Calculated properties

compound & space group & case & theory & remark & ¹¹⁵In HFC tensor principal value closest to zero [MHz] & intermediate-magnitude principal value of the ¹¹⁵In hyperfine tensor [MHz] & largest-magnitude principal value of the ¹¹⁵In hyperfine tensor [MHz] \\
\hline
bixbyite In$_2$O$_3$ & - & Sn–O defect pair (Sn$_{In}$–O$_{i}$), charge 0, spin 1/2, on the In site with 6 O at a mean 2.19 Å, about C1 symmetry, nucleus: In with 6 O at 2.09 to 2.21 Å, 3.84 Å from the atom with the most spin & HSE06 hybrid DFT & this charge is never the stable one; the isotropic part lacks core polarization & -33.6 & -44.9 & -45.2 \\
zinc-blende InP & F-43m & Se on P's site next to a vacancy of P, charge +1, spin 1/2, about C1 symmetry, nucleus: In with 4 P at 2.55 to 2.57 Å, 8.4 Å from the atom with the most spin & HSE06 hybrid DFT & this charge is never the stable one; the isotropic part lacks core polarization & 103 & 104 & 124 \\